First-principles data

- uncoated hexagonal La₂O₃ (0001), ordered monolayer of C6H6O (R-OH → RO* + H*, R = phenyl, H* on a surface anion), 4.99 molecules per square nanometre, with 2 in the computational cell: r2SCAN+rVV10 on rev-vdW-DF2 geometries (remark: not checked against measurements; includes a rearrangement of the surface) ΔE_rxn per molecule (vs uncoated surface + gas, negative if favourable) -1.88 eV
- bare (0001) face of Ru, one impact of a neutral 25 eV Cl atom, normal incidence, impact parameter 0.77 Å to a topmost Ru and 1.30 Å to a second Ru 2.0 Å below the top, T = 0 K, at maximum force on the projectile: r²SCAN (remark: not checked against measurements; one trajectory, not a mean) system potential energy measured from that of the unperturbed target and the free projectile 12.87 eV
- glassy Na₂Si₂O₅, one H2O molecule: rev-vdW-DF2 on r2SCAN+rVV10 geometries (remark: not checked against measurements; a learned potential made the glass; for the intact gas, which may also react with the glass) energy of solution at the energetically preferred site (w.r.t. the free gas, negative means bound, median of 5 model cells) -1.03 eV
- single Cr adatom on suspended single-layer 1H-MoS₂ containing one S vacancy in its upper face, at 6% biaxial tension, at the highest point of the minimum-energy path through the sheet: r2SCAN+rVV10 E_def(sheet) 1.51 eV
- Al(111) (clean surface), O atom (in O3Ru; bonded to Ru) of reacted RuO4 (split into O3Ru (on Al) and O (on Al)), surface coverage 0.91 nm⁻²: r2SCAN ΔSCF on r2SCAN+rVV10 geometries (remark: its lab check passed, but had no case like this; other products may be lower) O 1s binding energy (referenced to the Fermi level, calibrated to one measured line) 529.42 eV
- Ar diffusion along the Σ11 symmetric tilt grain boundary of fcc Rh with boundary plane (113) and tilt axis [1-10]: r²SCAN (remark: this method missed its lab check) migration barrier of the Ar_Rh–V_Rh complex in the [1-10] direction 2.48 eV, migration barrier of the Ar_Rh–V_Rh complex in the [33-2] direction 2.97 eV
- amorphous In-Ga-Zn oxide (In:Ga:Zn = 4:1:1), Zn atom (neighbours O at 1.91, 1.94, 1.96 and 2.08 Å; nearest metal In at 3.00 Å), defect-free, quenched sample 5: LAK ΔSCF on r2SCAN geometries (remark: not checked against measurements; a learned potential made the glass) Zn 2p chemical shift in binding energy, referenced to the average of all Zn sites in the defect-free film 0.07 eV
- the gas-phase oxidative addition Ir(hfac)(CO)2 + CH3OH → IrH(CH3O)(hfac)(CO)2, hfac: hexafluoroacetylacetonate: PBE0-D3(BJ)//ωB97X-D3(BJ) (remark: the same calculation in ωB97M-V missed its lab check on transition metals' reaction enthalpies) ΔH_r(T = 298 K) 33.7 kJ mol⁻¹
- vapor-phase conversion of Ru(CH₂CHCHCH₂)(CO)₂ and N₂O to RuO(CH₂CHCHCH₂)(CO)₂ and N₂ via oxygen transfer: ωB97M-V//ωB97X-D3(BJ) (remark: this method missed its lab check on activation energies; a far lower saddle may exist) enthalpy of activation at 298 K (singlet pathway, from separated reactants) 117.1 kJ mol⁻¹
- an extra Mo atom in amorphous Al3O3N, mean over cells' lowest sites: PBEsol on r2SCAN geometries (remark: not checked against measurements; a learned potential made the glass) (4+/2+) level relative to the valence band maximum 0.91 eV, (2+/+) level relative to the valence band maximum 1.75 eV, (+/0) level relative to the valence band maximum 2.56 eV
- interstitial B at the coincidence interface of Si-terminated CoSi2(111) with bcc Ta(110), minimum-energy interstitial site, Γ = 1/(1.22 nm²), surface cells 5:8, twist θ = 24.7°, strain ε(Ta) = 0.5% and -1.5%: r²SCAN (remark: not checked against measurements; an idealized interface, with no sites tried inside the Ta; it's nearly two separate defects in one place) segregation energy from its most stable form, which pushes one Co off its site into an interstice, in bulk CoSi2 (negative if bound) -0.85 eV
- MFM capacitor at V = 0 (film: Pca21 Hf₀.₅Zr₀.₅O₂ (001), both electrodes: RuO₂ (100) with O termination), 8 cation planes thick, ordered alloy, rutile RuO2 strained to fit the film, abrupt single-domain model, polarization counted from cubic fluorite, with 1/2 O removed and 1/2 N added for each outermost cation at its top interface, polarized toward the top interface: TASK on r2SCAN+rVV10 geometries (remark: not checked against measurements; an electrode reconstructed; the film became distorted at an interface; sensitive to spin in the reference capacitor; the reference film became distorted at an interface) top-contact Schottky barrier for electrons minus that of the stoichiometric contact -0.24 eV